First-principles data

crystal	symmetry	case	experiment	functional	result
Ta2V2C3	C2/m	-	-	r2SCAN	volume 11.3 Å^3/atom
(100)-oriented Fe4Co4Ni5 surface	#87	13.4-Å-thick slab	-	PBEsol	mean distance to the closest neighbouring atom 2.419 Å; separation of the film's two opposite outermost atomic planes 12.80 Å; shortest interatomic distance d_min 2.351 Å
TaRu3Al2	#123	Hf-on-Ta substitution, 1 out of 4	-	PBEsol	density of states N(E) averaged over approximately EF ± 0.4 eV 0.472 states/eV per atom
CdF2	P42/mnm	(110) surface, 18.1 Å film	CdF2 (fluorite, Fm-3m): electron affinity = 4 eV (single crystal, photoemission yield)	WC	conduction band minimum below the vacuum level 5.63 eV